Simulation summary

K4Tl2PbHg8CdS16 [#22] was studied in r2SCAN meta-GGA, where its shear modulus of elasticity equals 10 GPa and its elastic modulus (E) equals 26 GPa.
Within r2SCAN meta-GGA, Sc7Pd39BeSn8Si [Imm2] is found to have a shear modulus of elasticity of 52 GPa and an elastic modulus (E) of 140 GPa.
Ta2CrFeC3 [Cm] was studied in r2SCAN meta-GGA, where its shear modulus of elasticity equals 152 GPa and its elastic modulus (E) equals 360 GPa.
Within r2SCAN meta-GGA, Ba2Nb5O9 [#123] is found to have a shear modulus of elasticity of 116 GPa and an elastic modulus (E) of 290 GPa.
Sb2O3 [#14] was studied in r2SCAN meta-GGA, where its shear modulus of elasticity equals 16 GPa and its elastic modulus (E) equals 37 GPa.
Within r2SCAN meta-GGA, Ta2NbVC4 [#59] is found to have a shear modulus of elasticity of 208 GPa and an elastic modulus (E) of 511 GPa.
Na2LiCuAl4Si2 [#139] was studied in r2SCAN meta-GGA, where its shear modulus of elasticity equals 28.6 GPa and its elastic modulus (E) equals 72.1 GPa.
Within r2SCAN meta-GGA, AcAsSe [#62] is found to have a shear modulus of elasticity of 34 GPa and an elastic modulus (E) of 87 GPa.